- ZnBe3Se4 (space group P-43m), Ce replacing Zn: r²SCAN with HSE06 band edges ZPL energy for hole capture by the 0 charge state 2.85 eV, relaxation energy for hole capture in charge state 0 0.56 eV, luminescence band maximum for radiative capture of a hole by the defect with charge 0 2.28 eV, 300 K emission peak width (FWHM) for capture of a VBM hole by the 0 charge state 0.44 eV
- α-beryllium monoxide, Cl replacing O: r²SCAN with HSE06 band edges ZPL energy for hole capture by the 0 charge state 8.45 eV, relaxation energy for hole capture in charge state 0 2.58 eV, mean energy of the phonons coupled to hole capture by a centre of charge 0 104 meV, lower-bound estimate of the Huang–Rhys parameter S for hole trapping in charge state 0 24.9, classical barrier height Eb for nonradiative h⁺ capture at q = 0 3.35 eV, luminescence band maximum for radiative capture of a hole by the defect with charge 0 5.87 eV
- orthorhombic diantimony triselenide (space group Pnma), Sn replacing Sb, site 4c at 0.03 0.25 0.24, in the growth that favours it most: r²SCAN+rVV10 with HSE06 band edges (remark: further charges may be stable; The perfect crystal gains by a distortion that a defect or a carrier set off in another calculation, so it is probably unstable at 0 K, and these numbers are for the undistorted form) formation energy with the Fermi level at midgap 0.89 eV
- Ba2CaBi2 (space group Cmc21), vacancy on the Bi sublattice, site 4a at 0 0.18 0.74: r²SCAN+rVV10 with HSE06 band edges full width at half maximum of the emission band at room temperature for electron capture at charge +2 0.26 eV
- ordered In0.5Al0.5Sb (space group P-4m2), vacancy on the Sb sublattice: r²SCAN+rVV10 with HSE06 band edges (remark: further charges may be stable) transition level (−/+) above Ev 0.58 eV, transition level (−/+) below Ec 0.68 eV, transition level (3−/−) above Ev 1.08 eV, transition level (3−/−) below Ec 0.18 eV
- B1 rubidium fluoride (210), RbF-terminated, with RbF beneath, from the bulk band edges: r2SCAN meta-GGA ionization potential 6.25 eV
- K2NiF4-type Rb2MgF4 (100), Rb2MgF4-terminated, with Rb2MgF4 beneath, from the bulk band edges: r2SCAN meta-GGA ionization potential 7.05 eV
- α-Al2O3 (space group R-3c), C on Al's site next to N on O's site: r2SCAN meta-GGA metastable triple donor level (2+/3+) above Ev 0.45 eV, metastable double donor level (+/2+) above Ev 0.49 eV, metastable donor level (0/+) above Ev 0.57 eV, metastable acceptor level (−/0) above Ev 4.89 eV, metastable double acceptor level (2−/−) above Ev 4.10 eV
- HgCdTe2 (space group P3m1), (10-10) surface, ending in CdTe over HgTe, from the bulk band edges: HSE06 hybrid DFT ionization potential 5.40 eV
- InAl2P3 (space group Cc), P antisite on the In site: r²SCAN with HSE06 band edges (remark: further charges may be stable) full width at half maximum of the emission band at room temperature for electron capture at charge +2 0.35 eV
- Y6Mg5Bi (011) (space group Immm), Y-terminated, with Bi beneath and, on the other side, Mg-terminated, with Y, Mg, Y, Mg and Y beneath: r2SCAN meta-GGA average surface energy of the two slab faces 1.02 J m⁻², average of the principal surface stresses (mean of both faces, tension positive) 1.0 N/m
- sulvanite Cu3NbTe4, vanadium replacing Nb: r²SCAN+rVV10 with HSE06 band edges ZPL energy for hole capture by the -1 charge state 1.32 eV, relaxation energy for hole capture in charge state -1 0.06 eV, luminescence band maximum for radiative capture of a hole by the defect with charge -1 1.26 eV, 300 K emission peak width (FWHM) for capture of a VBM hole by the -1 charge state 0.13 eV